## Ca$_{3}$(PO$_{4}$)$_{2}$ (tricalcium phosphate) in R$\bar{3}$m
DFT-r2SCAN results
net moment: 0.00 μB/atom

## Nd4 Se3 Zn1 in I4/mmm
DFT-r2SCAN results
remark: 4f moments left out
net moment: 0.00 μB/atom

## Ga1 Sr2 in Pnma
DFT-PBEsol results
net moment: 0.00 μB/atom

## Fe5 Ga3 in Cmmm
DFT-r2SCAN results
net moment: 1.63 μB/atom

## Y3RuI3 in P21/m
DFT-r2SCAN results
net moment: 0.00 μB/atom

## ZnNiF5 in C2/c
r2SCAN+U results
net moment: 0.00 μB/atom

## Bi3 In5 O12 in Ia$\bar{3}$d
DFT-r2SCAN results
net moment: 0.00 μB/atom

## antifluorite magnesium silicide
DFT-r2SCAN results
net moment: 0.00 μB/atom

## wülfingite (zinc hydroxide)
HSE06+D3 results
net moment: 0.00 μB/atom

## zabuyelite (lithium carbonate) in C2/c
DFT-r2SCAN results
net moment: 0.00 μB/atom

## Mn1 Se4 Sn1 Tl2 in I$\bar{4}$2m
DFT-r2SCAN results
net moment: 0.00 μB/atom

## Ag4 Zn2 Zr3 in I4/mmm
DFT-r2SCAN results
net moment: 0.00 μB/atom